Simulation summary

formula  case  method  remark  shortest bond from adsorbate Co to surface Si [Å]  shortest bond from adsorbate Co to surface Co [Å]  shortest bond from adsorbate O to surface Co [Å]  longest C-C bond length within the adsorbate [Å]  longest Co-O bond length within the adsorbate [Å]  longest C-O bond length within the adsorbate [Å]
Co(acac)2 adsorbed on Co/Si-terminated CoSi(100) precovered with 3.8 I per nm²  1.56 nm² cell, acac: acetylacetonate  rev-vdW-DF2  a pose with a barely broken bond is lower; an adsorbed state may be short-lived; the search may have missed a lower arrangement of the layer  2.26  2.73  1.97  1.50  1.98  1.33